Calculated properties

* gaseous Ir(EtCp)(C2H4), name: (ethylcyclopentadienyl)(ethylene)iridium: ωB97M-V//ωB97X-D3(BJ) Ir 5d share of the extra electron's orbital in the relaxed anion 55 %, C 2p share of the extra electron's orbital in the relaxed anion 33 %, H 1s share of the extra electron's orbital in the relaxed anion 4 %, root-mean-square radius of the extra electron's orbital in the relaxed anion 1.9 Å
* gaseous IrI(CO), name: carbonyliodoiridium: ωB97M-V//ωB97X-D3(BJ) Ir 5d share of the extra electron's orbital in the relaxed anion 51 %, Ir 6s share of the extra electron's orbital in the relaxed anion 44 %, root-mean-square radius of the extra electron's orbital in the relaxed anion 1.5 Å